PtS (P42/m), F on S's site, in the growth that favours it most
functional: r2SCAN with HSE06 band edges
formation energy with Fermi level in mid gap: 1.07 eV

RbTi2Br9 (P2/c), Al on Ti's site, in equilibrium with the phases into which the crystal would decompose
functional: r2SCAN+rVV10 with HSE06 band edges
remark: further charges may be stable
formation energy with Fermi level in mid gap: 1.54 eV

Zr3GeO8 (I-42m), interstitial hydrogen atom, under the most favorable growth conditions for the defect
functional: r2SCAN with HSE06 band edges
formation energy with Fermi level in mid gap: 1.11 eV

CaCuSF (P4/nmm), chlorine atom occupying a sulfur lattice site, under the most favorable growth conditions for the defect
functional: r2SCAN with HSE06 band edges
remark: further charges may be stable
formation energy with Fermi level in mid gap: 1.90 eV

alpha-Mg3Sb2, oxygen atom occupying an antimony lattice site, under the most favorable growth conditions for the defect
functional: r2SCAN+rVV10 with HSE06 band edges
formation energy with Fermi level in mid gap: 1.57 eV

HP3-SiS2, silicon-on-sulfur antisite defect, under the most favorable growth conditions for the defect
functional: r2SCAN with HSE06 band edges
remark: further charges may be stable
formation energy with Fermi level in mid gap: 2.64 eV

TiSnO4 (Cm), Ti on Sn's site, site 2a at 0.68 0 0.15, in the growth that favours it most
functional: r2SCAN with HSE06 band edges
remark: further charges may be stable
formation energy with Fermi level in mid gap: 0.00 eV

Cu2HfTe2S (C2/m), Hf on Cu's site, site 4i at 0.05 0 0.14, in the growth that favours it most
functional: r2SCAN with HSE06 band edges
remark: further charges may be stable
formation energy with Fermi level in mid gap: 2.69 eV

Tb3CuSnS7 (P63), Mg on Tb's site, in the growth that favours it most
functional: r2SCAN with HSE06 band edges
remark: further charges may be stable
formation energy with Fermi level in mid gap: 1.15 eV

NaW2O5(AsO4) (P212121), Mg on Na's site, in the growth that favours it most
functional: r2SCAN with HSE06 band edges
remark: further charges may be stable
formation energy with Fermi level in mid gap: 0.34 eV

Rb2Li14Pb3O14 (Immm), Li on Rb's site, in the growth that favours it most
functional: r2SCAN with HSE06 band edges
formation energy with Fermi level in mid gap: 0.72 eV

SrLaAsSe (R3m), selenium-on-arsenic antisite defect, under the most favorable growth conditions for the defect
functional: r2SCAN+rVV10 with HSE06 band edges
formation energy with Fermi level in mid gap: -0.43 eV